Computed values

HSE06 on r²SCAN geometries predicts that a Zn atom (bonded to 5 O; 3.27 Å from the defect) at an O vacancy (charge 0; the missing O was bonded to 1 In, 1 Ga and 1 Zn; nearest metals In at 1.7 Å, Zn at 2.0 Å, Ga at 2.1 Å, Zn at 2.8 Å and Ga at 3.1 Å) in amorphous InGaZnO4 (cooled at 3 K/ps) (remark: such values missed their lab check; a learned potential made the glass; it may ionize in a larger cell; the sign means little, as η is near 1) has a ⁶⁷Zn quadrupolar coupling constant C_Q of -24.4 MHz.

LAK on r²SCAN geometries gives a Zn atom (bonded to 4 O; 2.60 Å from the defect) at interstitial H (charge +1; as a hydroxyl; nearest metals Ga at 2.5 Å, Zn at 2.6 Å, In at 2.8 Å, In at 2.8 Å and In at 3.0 Å) in amorphous In-Ga-Zn-O (In:Ga:Zn = 2:2:1) (remark: such values missed their lab check; a learned potential made the glass) a ⁶⁷Zn quadrupolar coupling constant C_Q of -19.5 MHz.

r2SCAN gives a Zn atom (bonded to 4 O; 3.81 Å from the defect) at an O vacancy holding one H (charge -1; as H on metal; the missing O was bonded to 1 In and 2 Zn; nearest metals Zn at 1.9 Å, Zn at 2.3 Å, Zn at 2.9 Å, In at 2.9 Å and Zn at 3.3 Å) in amorphous In-Ga-Zn oxide (In:Ga:Zn = 1:1:2) (remark: such values missed their lab check; a learned potential made the glass; it may ionize in a larger cell; metals trap two of the electrons, and in HSE06 such forms are almost never as stable as charge +1; includes a lasting rearrangement of the glass; the sign means little, as η is near 1) a ⁶⁷Zn quadrupolar coupling constant C_Q of 19.8 MHz and a η_Q of 0.93.

r2SCAN gives a Zn atom (neighbours O at 1.88, 1.92 and 1.95 Å; H at 1.67 Å; nearest metal Zn at 2.96 Å; 1.67 Å from the defect) at interstitial H (charge -1; as H on metal; nearest metals Zn at 1.7 Å, In at 1.8 Å, In at 3.1 Å, Zn at 3.1 Å and In at 3.3 Å) in amorphous In-Zn oxide (In:Zn = 1:1) (remark: such values missed their lab check; a learned potential made the glass; usually not the lowest form at this charge; includes a lasting rearrangement of the glass) a ⁶⁷Zn quadrupolar coupling constant C_Q of 15.1 MHz and a η_Q of 0.24.